DFT results

[DFT (PBEsol)] AlGa6P5As2 (R3m, no. 160): mh* (harmonic average over directions) = 0.216 m₀, isotropic shear modulus μ (Hill approximation) = 49.02 GPa, Young's modulus E in the Hill approximation = 122.2 GPa, elastic tensor component C11 = 154.0 GPa, elastic tensor component C12 = 47.62 GPa
[r2SCAN+D3(BJ)-ATM] Bi3Al3Cd2ZnTe3 (Cm, no. 8): mh* (harmonic average over directions) = 0.085 m₀, alloy formation enthalpy from the R3m parent compounds CdAlBiTe and ZnAlBiTe = -1.126 meV/atom
[TASK] Na2SrSiS3Se (Cm, no. 8): mh* (harmonic average over directions) = 1.156 m₀
[rev-vdW-DF2] TiGeO4 (I-4m2), -1.2% biaxial strain in the (001) plane (remark: doubtful): mh* (harmonic average over directions) = 2.121 m₀
[r2SCAN meta-GGA] ordered Mg0.2Zn0.8Te (I-4, no. 82): mh* (harmonic average over directions) = 0.268 m₀
[MS1] KAu3S2 (P-3m1): mh* (harmonic average over directions) = 0.382 m₀
[DFT (PBEsol)] InKCs2I4 (P2/m, no. 10) (remark: doubtful): mh* (harmonic average over directions) = 1.097 m₀
[GLLB-SC] TlMgAs (P4/nmm, no. 129): mh* (harmonic average over directions) = 0.489 m₀
[vdW-DF-cx] ordered Sc0.4Al0.6N (Imm2, no. 44) (remark: doubtful): mh* (harmonic average over directions) = 4.243 m₀
[DFT (PBEsol)] Mg4CsAs3 (P4/mmm, no. 123): mh* (harmonic average over directions) = 1.039 m₀, isotropic shear modulus μ (Hill approximation) = 19.16 GPa, Young's modulus E in the Hill approximation = 46.96 GPa, elastic tensor component C11 = 78.60 GPa, elastic tensor component C12 = 14.21 GPa
[r2SCAN+rVV10] HfBiFeCaO6 (R3, no. 146) (remark: not the ground state): mh* (harmonic average over directions) = 1.864 m₀, maximum local spin moment = 4.004 μB, alloy formation enthalpy from the R3 parent compounds CaBi2HfO6 and CaFe2HfO6 = 22.31 meV/atom
[DFT (PBEsol)] Al4In3As7 (R3m, no. 160): mh* (harmonic average over directions) = 0.126 m₀
[DFT (PBEsol)] LuHOSe (P21/m, no. 11) (remark: doubtful): mh* (harmonic average over directions) = 0.715 m₀
[DFT (PBEsol)] Na3PSe4 (Pmn21, no. 31): mh* (harmonic average over directions) = 1.879 m₀
[DFT (PBEsol)] Hf2La2O7 (C2/m, no. 12) (remark: doubtful): mh* (harmonic average over directions) = 1.686 m₀
[TASK] GaNaGe (P63/mmc, no. 194): mh* (harmonic average over directions) = 0.114 m₀
[DFT-LDA] ordered Ga0.25Sc0.5Al0.25N (Pmmm, no. 47) (remark: doubtful: the gap is so narrow that the bands may be inverted): mh* (harmonic average over directions) = 0.280 m₀
[r2SCAN meta-GGA] Rb2Sr2AsSb (P4mm): mh* (harmonic average over directions) = 1.094 m₀
[DFT (PBEsol)] InLi5O4 (P2/m, no. 10) (remark: doubtful): mh* (harmonic average over directions) = 1.794 m₀
[r2SCAN meta-GGA] Cd3Be2S3Se2 (R3m, no. 160): mh* (harmonic average over directions) = 0.437 m₀
[r2SCAN+rVV10] AlCrS3 (Cmc21, no. 36) (remark: doubtful): mh* (harmonic average over directions) = 5.086 m₀
[optB88-vdW] Ca4Ba3O7 (Immm, no. 71): mh* (harmonic average over directions) = 0.878 m₀
[DFT (PBEsol)] CdPb3STe3 (R3m, no. 160): mh* (harmonic average over directions) = 0.243 m₀, isotropic shear modulus μ (Hill approximation) = 20.54 GPa, Young's modulus E in the Hill approximation = 54.35 GPa, elastic tensor component C11 = 78.42 GPa, elastic tensor component C12 = 36.83 GPa
[DFT (PBEsol)] CrSnO4 (P213): mh* (harmonic average over directions) = 2.747 m₀, isotropic shear modulus μ (Hill approximation) = 19.92 GPa, Young's modulus E in the Hill approximation = 48.94 GPa, elastic tensor component C11 = 58.40 GPa, elastic tensor component C12 = 15.87 GPa